one HCl molecule on free-standing monolayer 1H-MoS2 with a vacancy of one Mo and all its six S neighbours, in a dissociated chemisorbed configuration by r2SCAN+rVV10 (remark: one such state, which may not be the lowest) → perpendicular distance d of the centre of mass from the sheet's central plane 1.01 Å, COM-to-defect-center distance projected onto the sheet plane 1.19 Å, Bader charge of the molecule's atoms together -0.98 e, closest Cl(molecule)···Mo(sheet) contact 2.36 Å, closest H(molecule)···Mo(sheet) contact 1.86 Å, Cl-H distance between the molecule's formerly bonded atoms 3.206 Å
one HF molecule on an unsupported monolayer of h-BN perforated by an N-centred four-atom vacancy cluster with 6 singly H-capped rim atoms, noncovalently adsorbed by r2SCAN+rVV10 → perpendicular distance d of the centre of mass from the sheet's central plane 1.51 Å, COM-to-defect-center distance projected onto the sheet plane 1.07 Å, angle between the line from the molecule's F to its H and the normal that points away from the sheet 132 degrees, q_Bader(molecule) -0.07 e, closest H(molecule)···N(sheet) contact 1.72 Å, closest H(molecule)···B(sheet) contact 2.16 Å